First-principles data

crystal; symmetry; system; functional; remark; result
Pb; Im-3m; -; DFT-PBE; -; density of states within about 0.4 eV of the Fermi level 0.566 states/eV per atom
orthorhombic TaB; Cmcm; -; rev-vdW-DF2; -; density of states within about 0.4 eV of the Fermi level 0.206 states/eV per atom
orthorhombic Mg6GaSb; Pmm2; Sn at the Sb position, 1 of 4 replaced; DFT (r2SCAN); -; density of states within about 0.4 eV of the Fermi level 0.412 states/eV per atom
MgAg3; Cmmm; In substituting for Mg, 1 in 8; DFT (LDA); -; density of states within about 0.4 eV of the Fermi level 0.278 states/eV per atom
hexagonal ordered Ta0.5Nb0.5C; P-6m2; Hf at the Nb position, 1 of 8 replaced; DFT (r2SCAN); doubtful; density of states within about 0.4 eV of the Fermi level 0.352 states/eV per atom
tetragonal WMoCuAl5; P4/mmm; Ge at the Al position (next to 6 Al, 2 Cu, 2 Mo and 2 W), doped with 20% germanium; DFT-PBEsol; doubtful; density of states within about 0.4 eV of the Fermi level 0.391 states/eV per atom
tetragonal TiNbCN; P4/mmm; neutral vacancy on the Nb sublattice, supercell size: 32 atoms; AM05; -; density of states within about 0.4 eV of the Fermi level 0.370 states/eV per atom
monoclinic ordered Zr0.5Ti0.5N; C2/m; neutral vacancy on the Ti sublattice (site 1 of 2), supercell size: 24 atoms; DFT-PBE; -; density of states within about 0.4 eV of the Fermi level 0.337 states/eV per atom
trigonal Si3CGe2; P3m1; neutral vacancy on the Ge sublattice (site 2 of 2), supercell size: 24 atoms; DFT-PBEsol; -; density of states within about 0.4 eV of the Fermi level 0.246 states/eV per atom
trigonal TaW2MoS8; P3m1; neutral Ta interstitial, supercell size: 36 atoms; PBE+D3(BJ); -; density of states within about 0.4 eV of the Fermi level 0.335 states/eV per atom
cubic La3Pt3Bi4; I-43d; -; DFT-PBEsol; -; density of states within about 0.4 eV of the Fermi level 0.774 states/eV per atom
NbPdSi; Pnma; -; DFT (LDA); -; density of states within about 0.4 eV of the Fermi level 0.588 states/eV per atom
tetragonal TiN; I4/mmm; B at the N position, -1% biaxial strain in the (001) plane, 1/16 doping; DFT-PBEsol; -; density of states within about 0.4 eV of the Fermi level 0.381 states/eV per atom
carrollite (CuCo2S4); -; -; MS2; -; density of states within about 0.4 eV of the Fermi level 0.398 states/eV per atom
trigonal Rh3Co7; P3m1; -; DFT (r2SCAN); -; "density of states within about 0.4 eV of the Fermi level 0.933 states/eV per atom; spin polarisation near the Fermi level -41.95 %; largest spin moment on one atom 2.107 μB"
trigonal TiSnSe4; P-3m1; neutral Sn on the Ti site, supercell size: 24 atoms; DFT (LDA); -; density of states within about 0.4 eV of the Fermi level 0.270 states/eV per atom
triclinic Ni3Al4; P-1; -; DFT (r2SCAN); -; density of states within about 0.4 eV of the Fermi level 0.480 states/eV per atom
triclinic NbWMo2S8; P1; -; DFT (LDA); -; density of states within about 0.4 eV of the Fermi level 0.239 states/eV per atom
NbMoSe4; -; two-dimensional (2D) nanosheet; GFN1-xTB (tight binding); -; density of states within about 0.4 eV of the Fermi level 0.711 states/eV per atom
orthorhombic InBi; Immm; -; revPBE+D3(BJ); -; density of states within about 0.4 eV of the Fermi level 0.476 states/eV per atom
trigonal In2BAs3; P3m1; neutral In interstitial, +3% biaxial epitaxial strain on (0001) (ordered-phase indexing), 24-atom simulation cell; DFT-PBE; -; density of states within about 0.4 eV of the Fermi level 0.180 states/eV per atom
orthorhombic Mn3Co3Sn2; Amm2; Ti at the Mn position (site 1 of 2), doped with 16.7% titanium; DFT-PBEsol; -; "density of states within about 0.4 eV of the Fermi level 1.081 states/eV per atom; spin polarisation near the Fermi level -35.35 %; net spin moment of the cell 20.27 μB; largest spin moment on one atom 2.759 μB"
trigonal HfZr2N3; P-3m1; F at the N position (next to 6 Zr), doped with 16.7% fluorine; TPSS; -; density of states within about 0.4 eV of the Fermi level 0.384 states/eV per atom
cubic NbNiSi; F-43m; Zr at the Nb position, 1 of 8 replaced; DFT-PBEsol; doubtful; density of states within about 0.4 eV of the Fermi level 0.758 states/eV per atom